## 1T-TaSe2
r2SCAN+rVV10 results
near-Fermi-level density of states (DOS, window half-width ≈ 0.2 eV): 0.534 states/eV per atom

## TaWTe4, freestanding sheet
r2SCAN results
near-Fermi-level density of states (DOS, window half-width ≈ 0.2 eV): 0.573 states/eV per atom

## rocksalt HgS
PBE results
near-Fermi-level density of states (DOS, window half-width ≈ 0.2 eV): 0.443 states/eV per atom
average electron speed at the Fermi level: 5.085 10⁵ m/s

## Ca2AgSn [Amm2], +2.4% biaxial strain in the (100) plane
LAK results
remark: doubtful: the k-mesh, or the interpolation on it, may be too coarse
near-Fermi-level density of states (DOS, window half-width ≈ 0.2 eV): 0.475 states/eV per atom
average electron speed at the Fermi level: 4.766 10⁵ m/s